1. gaseous CoCp(thf)⁻, quartet, in loosely held pieces, anion of: (cyclopentadienyl)(tetrahydrofuran)cobalt: ωB97X-D3(BJ) (remark: the ion is at best metastable) Hirshfeld charge on Co -0.31 e, Hirshfeld spin density on Co 2.75